| formula | symmetry | functional | field gradient Vzz (Ca) [×10²¹ V/m²] | field gradient's asymmetry (Ca) | quadrupole coupling size (Ca) [MHz] | highest NQR line (Ca) [MHz] | field gradient Vzz (Zn) [×10²¹ V/m²] | field gradient's asymmetry (Zn) |
|---|---|---|---|---|---|---|---|---|
| Ca2Zn6Al | P-3m1 | DFT (r2SCAN) | 0.18 | 0.00 | 0.174 | 0.037 | -1.85 | 0.22 |